1. metal-insulator-metal stack (amorphous HfO₂, TaN(001) electrodes, O excess of 4.8 atoms/nm²), Ta atom (bonded to 1 H at 1.88 Å, 1 O at 2.06 Å and 5 N at 2.11 to 2.40 Å; bonded to the added H; 0.4 Å outside the electrode's outer plane) at H on O's site (1.9 Å into the amorphous HfO2 from the electrode's outer plane) in a stack: LAK ΔSCF on r2SCAN geometries (remark: atoms' shifts narrowly missed their lab check; one small model of the interface; the stack has a lower, rebuilt form; includes a wider rearrangement of the stack; atoms move off their sites) Ta 4f core-level shift relative to the free TaF₅ molecule (solid BE from EF, molecular BE from E_vac) -11.13 eV, Ta 4f XPS chemical shift from the mean line of the electrode interior in the defect-free stack 0.65 eV